First-principles data

PET-MAD-S 1.6 (machine-learned potential) gives monoclinic SnGe4Se2Te3 (Cm) a polycrystalline shear modulus in the Voigt-Reuss-Hill approximation of 20.07 GPa, an isotropic Young's modulus in the Voigt–Reuss–Hill (VRH) scheme of 48.71 GPa, a ν_VRH of 0.214, a polycrystalline longitudinal sound velocity of 3.093 km s⁻¹, a transverse elastic wave velocity in the polycrystal of 1.866 km s⁻¹ and a Debye temperature Θ_D from the average sound velocity of 203.8 K.